First-principles data

Compound  Space group  Method  Lattice parameter a [Å]  Cell parameter along the c axis [Å]  Mass per unit volume [g/cm^3]  Average nearest-neighbour interatomic distance [Å]  Average interlayer spacing [Å]
Ag2RhBr6  P-31m, #162  r2SCAN+D3(BJ)  6.779  6.023  5.528  2.557  6.023